bare Co(0001), reaction CoCp2 → C10H9Co* + H* (by C-H scission; CoCp2 = bis(cyclopentadienyl)cobalt) at a full inhibitor layer of butanethiol (bound by BuSH → C4H9S* + ½ H2; 6.1 per nm²), 1.47 nm² cell, gas at 10 Pa by transition-state theory on optB88-vdW//r2SCAN+rVV10 (remark: not checked against measurements; a surface atom is drawn up, over an unknown barrier; from a constrained structure, not a true saddle; its electronic state is in doubt; the final products' energy is unknown; with estimated vibrations) -> common logarithm of the net per-site reaction rate in s⁻¹ at 150 °C, competition from other reactions ignored -60.6, common logarithm of the net per-site reaction rate in s⁻¹ at 250 °C, competition from other reactions ignored -49.3, common logarithm of the net per-site reaction rate in s⁻¹ at 350 °C, competition from other reactions ignored -41.6
pristine Cu(111), reaction [C4H9S]* + SiH(NMe2)3 → NMe2* + [C4H9S]SiH(NMe2)2 (SiH(NMe2)3 = tris(dimethylamino)silane) at a full inhibitor layer of butanethiol (bound by BuSH → C4H9S* + ½ H2; 6.1 per nm²), supercell area of 1.48 nm² by optB88-vdW//r2SCAN+rVV10 (remark: not checked against measurements; a surface atom is drawn up, over an unknown barrier; an inhibitor lifts off the surface, over an unknown barrier; from a constrained structure, not a true saddle) -> TS energy relative to separated reactants 4.06 eV, E_a from the adsorbed state 4.71 eV
pristine W(110), reaction Al(iBu)3 → C12H26Al* + H* (by C-H scission; Al(iBu)3 = triisobutylaluminium) at a full inhibitor layer of butanethiol (bound by BuSH → C4H9S* + ½ H2; 6.1 per nm²), less one molecule per cell,, supercell area of 1.48 nm² by rev-vdW-DF2//r2SCAN+rVV10 (remark: not checked against measurements; the reference layer relaxed to a lower form) -> adsorbed-product state energy with respect to the isolated reactants 0.33 eV
pristine (100) surface of TiN, reaction [C4H9S]* + Si2Cl6 → Cl* + [C4H9S]Si(SiCl3)Cl2 at a full inhibitor layer of butanethiol (bound by BuSH → C4H9S* + ½ H2; 5.6 per nm²), less one molecule per cell,, supercell area of 1.78 nm² by rev-vdW-DF2//r2SCAN+rVV10 (remark: not checked against measurements; the reference layer relaxed to a lower form) -> TS energy relative to separated reactants 1.79 eV, E_a from the adsorbed state 2.20 eV
pristine Ru(0001), tetrakis(dimethylamido)hafnium adsorbed on a full inhibitor layer of butyltrihydroxysilane (bound by Si(nBu)(OH)3 → SiC4H11O3* + ½ H2; 5.1 per nm²), less one molecule per cell,, supercell area of 1.57 nm² by r2SCAN+rVV10 (remark: not checked against measurements; the reference layer relaxed to a lower form) -> E_ads of the molecule (negative = bound) -0.63 eV
OH-covered m-HfO2(-111) (terminal hydroxyls: 2.3 nm⁻², bridging hydroxyls: 2.3 nm⁻²), reaction Ru(tmm)(CO)3 → RuC7H6O3* (in which the surface's O-H bond parts; Ru(tmm)(CO)3 = tricarbonyl(trimethylenemethane)ruthenium) at a full inhibitor layer of (dimethylamino)trimethylsilane (bound by SiMe3(NMe2) + H* → SiC3H9* + C2H7N; 3.1 per nm²), 1.31 nm² slab cell, gas phase at 10 Pa by transition-state theory on ωB97M-V//r2SCAN+rVV10 (remark: not checked against measurements; a higher saddle may lie on the way; other bonds change too; with estimated vibrations) -> log10(k_−1/s⁻¹) for the reverse step at 250 °C 8.7
non-crystalline SiO2 with 4.1 surface OH groups per square nanometer, reaction O-H* + Co(iPr-amd)2 → O-Co(iPr-amd)* + HiPr-amd (Co(iPr-amd)2 = bis(N,N'-diisopropylacetamidinato)cobalt), 1.45 nm² slab cell, gas phase at 10 Pa by transition-state theory on r2SCAN+rVV10 (remark: this method missed its lab check on sticking probabilities; from a constrained structure, not a true saddle; its electronic state is in doubt; one patch of a glass that a learned potential made; the slab has a lower form; with estimated vibrations) -> common logarithm of the net per-site reaction rate in s⁻¹ at 150 °C, competition from other reactions ignored 1.6, common logarithm of the net per-site reaction rate in s⁻¹ at 250 °C, competition from other reactions ignored 1.0, common logarithm of the net per-site reaction rate in s⁻¹ at 350 °C, competition from other reactions ignored -0.3, common logarithm of the net per-site reaction rate in s⁻¹ at 450 °C, competition from other reactions ignored -1.3
β-Si3N4(0001) with 6.0 OH and 6.0 NH per nm², carrying the product of Mo(cht)(CO)3 → Mo(cht)(CO)2* + CO, reaction Mo(cht)(CO)2* + H2 → Mo(cht)(CO)(H2)* + CO, 1.50 nm² slab cell, gas phase at 10 Pa by transition-state theory on HSE06-D3(BJ)//r2SCAN+rVV10 (remark: not checked against measurements; a lower path may exist; the precursor's own reaction is doubtful; the slab has a lower form) -> common logarithm of the net per-site reaction rate in s⁻¹ at 150 °C, competition from other reactions ignored -15.7, common logarithm of the net per-site reaction rate in s⁻¹ at 250 °C, competition from other reactions ignored -12.1, common logarithm of the net per-site reaction rate in s⁻¹ at 350 °C, competition from other reactions ignored -9.7, common logarithm of the net per-site reaction rate in s⁻¹ at 450 °C, competition from other reactions ignored -8.0